Calculated properties

| Formula | System | Functional | Nearest surface Mo distance from adsorbate N [Å] | N-H bond length of the adsorbed species [Å] |
|---|---|---|---|---|
| NH$_{2}$* on N(CH$_{3}$)$_{2}$-precovered Mo(321), 3.6 N(CH$_{3}$)$_{2}$ nm⁻² | A = 1.11 nm² | rev-vdW-DF2 | 2.11 | 1.03 |